crystal	case	functional	remark	result
amorphous multicomponent oxide with In, Ga and Zn cations in a mole ratio of 4:1:1	Ga atom (bonded to 5 O; 3.41 Å from the defect) at an O vacancy (charge 0; the missing O was bonded to 2 In and 2 Ga; nearest metals Ga at 1.5 Å, Ga at 1.7 Å, In at 2.3 Å, In at 2.4 Å and Ga at 3.4 Å)	r²SCAN	not checked against measurements; a learned potential made the glass; the structure isn't a minimum in HSE06; with the core hole its sign may differ	Ga 1s binding energy shift in the initial-state approximation, relative to the Ga mean in the pristine film 0.08 eV; initial-state gallium 1s core-electron binding energy minus that of the same atom without the defect -0.06 eV
unpassivated, adsorbate-free Si(001) surface, 2×1	reaction GeH4(g) → GeH3* + H* (dissociative adsorption) at the two atoms of one dimer (bare Si and bare Si), 2.36 nm² simulation cell	r2SCAN+rVV10	-	TS distance between the Ge and Si atoms that become bonded 2.97 Å; TS distance between the H and Si atoms that become bonded 1.59 Å; d(Ge–H) at the TS (bond cleaved) 1.82 Å; lower limit of the transition-state imaginary frequency 202 cm⁻¹